Computed values

Q: What does r2SCAN give for NaNi2S2 (P-3m1)?
A: The E_f is -0.7 eV per atom.

Q: What does r2SCAN give for MnSe3Sn2 (P21/m)?
A: The crystallographic density Dx is 5.22 g/cc and the E_coh per atom is 3.47 eV per atom.